Simulation summary

formula; symmetry; system; functional; result; experiment
cassiterite (stannic oxide); -; +2.4% strain along [100], no Poisson relaxation; PBEsol+SOC; theoretical Eg^dir 0.790 eV; unstrained SnO2 (rutile, P42/mnm): band gap = 3.6 eV (direct, low temperature)
BiHgLiF6; P3; -; r²SCAN; heat of formation -2.4 eV per atom; -
ordered TaGe0.75Sn0.25; R3m; -; r²SCAN; "volumetric mass density 11.32 g/cm^3; average distance from each atom to its closest neighbor 2.635 Å; lattice parameter a 4.594 Å; c lattice constant 25.53 Å; avg. NN distance at the Ta site (4 neighbors) 2.764 Å"; -
SrMgIn2; Fm-3m; -; HSE; heat of formation -0.3 eV per atom; -